Computed values

r2SCAN+U run on Mn2FeMoO6 in P1 finished: bulk modulus K = 162 GPa